Task: estimate the r2SCAN result for a nitrogen atom occupying an oxygen lattice site in anatase TiO₂ (I4₁/amd, tetragonal).
Answer: distance from the N atom to its nearest neighbour, O (charge +5) 1.26 Å, displacement of the N atom from the lattice site (charge +5) 1.21 Å, distance from the N atom to its nearest neighbour, O (charge +4) 1.34 Å and displacement of the N atom from the lattice site (charge +4) 1.18 Å

Q: What does HSE06 give for a silver atom occupying a zirconium lattice site in monoclinic ZrO₂ (P2₁/c, monoclinic) (lowest-energy configuration for each charge state) (remark: not checked against measurements)?
A: The relaxation volume (charge -2, Fermi level at the valence band top) is 6.1 Å³ and the relaxation volume (charge -2, Fermi level at the conduction band bottom) is 7.2 Å³.

Task: estimate the PBEsol on r2SCAN geometries result for Sn solute atom at an Pt lattice site, coherent TB on (111), in Pt (Fm3̄m, cubic) (remark: not checked against measurements).
Answer: segregation energy (on the site nearest the fault plane, negative if bound) -0.061 eV and segregation energy (on the lowest site near the fault, negative if bound) -0.067 eV

Q: What does r2SCAN give for a carbon atom occupying a silicon lattice site next to a carbon atom occupying a silicon lattice site in low quartz (SiO₂) (charge +1, C1 symmetry, atom: the defect's C with the shorter distance to its nearest O, with 3 O as neighbours)?
A: The single-atom (Einstein) wavenumber (stiffest axis, with all other atoms held) is 1464 cm-1, the single-atom (Einstein) wavenumber (middle axis, with all other atoms held) is 1078 cm-1 and the single-atom (Einstein) wavenumber (softest axis, with all other atoms held) is 693 cm-1.

Q: What does HSE06 on r2SCAN geometries give for an O atom (bonded to 1 In, 1 Ga and 1 Zn; 3.66 Å from the defect) at interstitial H (charge -1; as H on metal; nearest metals Zn at 1.8 Å, In at 1.9 Å, Ga at 2.7 Å, In at 3.2 Å and Ga at 3.2 Å) in a-In–Ga–Zn–O with cation ratio In:Ga:Zn = 1:3:2 (remark: such values missed their lab check; a learned potential made the glass; usually not the lowest form at this charge)?
A: The quadrupole coupling C_Q of ¹⁷O is 5.67 MHz.

When SiC (3C, F-43m) is measured, the defect level above the valence band is 0.344 eV (for Ga, 300 K, acceptor).
Q: What does HSE06 give for Ga on Si's site in 3C-SiC (F-43m) (in its lowest form at each charge) (remark: not checked against measurements)?
A: The transition level above valence band (0/-1) is 0.31 eV, the pressure coefficient of the transition level's height above the valence band (0/-1) is 1 meV/GPa and the pressure coefficient of the transition level's depth below the conduction band (0/-1) is -3 meV/GPa.

Task: estimate the r2SCAN result for C (Fd3̄m, cubic) (under uniaxial compression along [111], all other stress components relaxed).
Answer: volume change (at 29% compressive strain) -15.7 % and volume change (at 30% compressive strain) -12.7 %

Task: estimate the r2SCAN+rVV10 result for the AbA BcB stacking state of parallel-aligned bilayer H-MoTe₂ (planes listed from the bottom, A/B/C for anions, doped via symmetric top and back gates, Fermi-Dirac smearing of 300 K, coordinates frozen, lower vacuum potential subtracted from upper, both extrapolated to halfway between the outermost atoms) (remark: this method missed its lab check).
Answer: electrostatic potential step with 3×10¹³ holes per cm² -12.1 mV, electrostatic potential step with 1×10¹³ holes per cm² -26.6 mV, electrostatic potential step with 0.3×10¹³ holes per cm² -41.0 mV, electrostatic potential step with no carriers -51.8 mV, electrostatic potential step with 0.3×10¹³ electrons per cm² -42.1 mV and electrostatic potential step with 1×10¹³ electrons per cm² -30.6 mV

Q: What does HISS + transition-state theory with a kT/h prefactor give for near-interfacial oxygen vacancy in the Al₂O₃/Al₀.₂₅Ga₀.₇₅N(0001) system (0.8 Å into the amorphous Al2O3 from interface 1, the Ga face, (0001), of Al0.25Ga0.75N against Al2O3, total charge 0, reaction: the O vacancy + H2 → 2 H on its cations) (remark: one path at one site in one model; an end point may not be fully relaxed; more than one step, with one saddle converged; the path dips below its end; the products have a lower arrangement; not checked against measurements)?
A: The log10 of the zero-point-corrected reverse rate per second (at 125 °C) is -0.3 and the log10 of the zero-point-corrected reverse rate per second (at 400 °C) is 5.3.

Q: What does rev-vdW-DF2 give for substitutional N on the Rh site 0.8 Å below the Si-terminated (011) surface of MnP-type RhSi (indexed with b < a < c, N off-site after relaxation)?
A: The height of N above the clean surface's top atoms is 0.69 Å, the displacement of N from the lattice site is 1.78 Å, the distance from N to the nearest Si is 1.70 Å, the Bader charge of N is -1.83 e and the largest displacement of a host atom is 0.78 Å.

Q: What does PBEsol ΔSCF on r2SCAN+rVV10 geometries give for a surface Ru atom (bonded to 6 Al and 4 Ru, and to C and O of the adsorbate; 0.1 Å above the adsorbate-free surface's top heavy atom; one of 3 alike) beside intact adsorbed W(CO)6 on bare RuAl(110) (coverage 1.00 per nm²) (remark: its lab check passed, but had no case like this; its calibration, in a metal, may not carry over; at best metastable, as a reacted form is lower)?
A: The core-level Ru 3d5/2 binding energy (from the Fermi level, calibrated to one measured line) is 278.98 eV.

Task: estimate the r2SCAN+rVV10//rev-vdW-DF2 result for Co(CO)4 adsorbed on Co(0001) (remark: the same calculation in rev-vdW-DF2 missed its lab check; a ligand is bound by another atom than usual; its magnetic state may differ from rev-vdW-DF2's).
Answer: adsorption energy (negative if bound) -3.48 eV and formation energy (against Co(s), CH4(g), H2O(g) and H2(g)) 6.35 eV

Task: estimate the r2SCAN result for a Zn atom (bonded to 4 O; 3.59 Å from the defect) at interstitial H (charge -1; as a hydroxyl; nearest metals Ga at 2.4 Å, Zn at 2.5 Å, Ga at 3.1 Å, Ga at 3.6 Å and Zn at 3.6 Å) in amorphous InGaZnO₄ with a low mass density of 5.24 g cm⁻³ (remark: such values missed their lab check; a learned potential made the glass; it may ionize in a larger cell; metals trap two of the electrons, and in HSE06 such forms are almost never as stable as charge +1; includes a lasting rearrangement of the glass).
Answer: quadrupole coupling C_Q of ⁶⁷Zn 22.0 MHz and field-gradient asymmetry η 0.34

Q: What does r2SCAN+rVV10 give for a free-standing rutile (P42/mnm) SnO₂(101) slab with 6 cation layers (NH groups replacing surface oxygen one for one, 1 per 27 Å² on each face) (remark: not checked against measurements)?
A: The mean cation Bader charge in cation layer 1 (counted from the surface, mean of both faces) is 2.37 e, the mean cation Bader charge in cation layer 2 (counted from the surface, mean of both faces) is 2.60 e and the mean cation Bader charge in cation layer 3 (counted from the surface, mean of both faces) is 2.60 e.

Task: estimate the HSE06 result for a vacancy of Al in θ-Al2O3 (C2/m) (charge -2, spin 1/2, on the Al site with 4 O at a mean 1.77 Å, about Cs symmetry, nucleus: Al with 4 O at 1.73 to 1.77 Å, 3.18 Å from the atom with the most spin).
Answer: quadrupole coupling eQVzz/h of ²⁷Al -5.65 MHz, field-gradient asymmetry η 0.62 and net spin on the atom (in its Voronoi cell) -0.001 electrons

Task: estimate the r2SCAN+rVV10 result for SOCl₂ adsorbed on silicon (100)-(2×1) with one OH and one H on every dimer, the OH groups lined up on the same side of the row (associative (non-dissociative) adsorption at 0.85 nm⁻²) (remark: at best metastable, as a reacted form is lower in r2SCAN+rVV10).
Answer: deformation energy of the surface 0.09 eV, deformation energy of the adsorbate 0.01 eV, interaction energy of the deformed adsorbate and surface -0.63 eV, nonlocal dispersion term of the adsorption energy -0.25 eV, zero-point energy change on adsorption 0.02 eV and highest harmonic wavenumber of the adsorbate 1216 cm-1